Computed values

Crystal	Space group	Case	Theory	Remark	Result
Sc3Al	No. 123	on the lattice of Pu3Al	PBEsol+U	-	density of states within about 0.4 eV of the Fermi level 1.447 states/eV per atom
Ti3NbSi2	No. 42	-	OFR2	-	density of states within about 0.4 eV of the Fermi level 0.595 states/eV per atom
La2Pt8P	No. 38	+1.6% uniaxial strain along [100]	PBEsol	-	density of states within about 0.4 eV of the Fermi level 0.461 states/eV per atom; energy relative to the unstrained cell 3.050 meV/atom; uniaxial stress, positive in tension 3.368 GPa
Ca4Ag4Bi3Sb	No. 107	-	HSE06	-	density of states within about 0.4 eV of the Fermi level 0.045 states/eV per atom
Fr9Bi2Sb	No. 71	-2.25% biaxial strain in the (010) plane	PBEsol	-	density of states within about 0.4 eV of the Fermi level 0.538 states/eV per atom; energy relative to the unstrained cell 1.023 meV/atom; mean in-plane stress, positive in tension -0.142 GPa
W3ZrS7Te	No. 156	-1.6% biaxial strain in the (0001) plane	r2SCAN+D3(BJ)	-	density of states within about 0.4 eV of the Fermi level 0.147 states/eV per atom; energy relative to the unstrained cell 8.523 meV/atom; mean in-plane stress, positive in tension -4.342 GPa
AuCu3-type PuAl3	-	-	r2SCAN	-	density of states within about 0.4 eV of the Fermi level 0.912 states/eV per atom; largest spin moment on one atom 4.932 μB
Zr3TaSe8	No. 166	-	TM	-	density of states within about 0.4 eV of the Fermi level 0.336 states/eV per atom
HfGa12	No. 225	-	AM05	-	density of states within about 0.4 eV of the Fermi level 0.405 states/eV per atom
Fe2NiB	No. 82	-	r2SCAN	-	density of states within about 0.4 eV of the Fermi level 0.641 states/eV per atom; spin polarisation near the Fermi level -50.29 %; largest spin moment on one atom 2.751 μB
ordered VS0.5Se1.5	No. 25	-	EV93	-	density of states within about 0.4 eV of the Fermi level 0.298 states/eV per atom; spin polarisation near the Fermi level -21.97 %; largest spin moment on one atom 1.095 μB
IrIn2BiO8	No. 65	-	PBEsol+SOC	-	density of states within about 0.4 eV of the Fermi level 0.280 states/eV per atom; largest spin moment on one atom 0.578 μB; largest orbital moment on one atom, in size 0.011 μB
Ba3Mn2FeO9	P3m1	+1.5% biaxial strain in the (0001) plane, other dimensions held	BEEF-vdW	-	density of states within about 0.4 eV of the Fermi level 0.470 states/eV per atom; spin polarisation near the Fermi level 26.26 %; largest spin moment on one atom 3.284 μB
FePt2	No. 141	spins alternating (110) planes	HSE12s	-	density of states within about 0.4 eV of the Fermi level 0.393 states/eV per atom; largest spin moment on one atom 3.744 μB; energy relative to the ferromagnetic start 99.39 meV per Fe atom
ordered In0.5Al3.5NSb3	No. 25	-	r2SCAN	doubtful: it relaxed to a cell whose proportions differ from the given one's by over 8%	density of states within about 0.4 eV of the Fermi level 0.234 states/eV per atom
NbSi7C3Ge5	No. 160	-	r2SCAN	-	density of states within about 0.4 eV of the Fermi level 0.204 states/eV per atom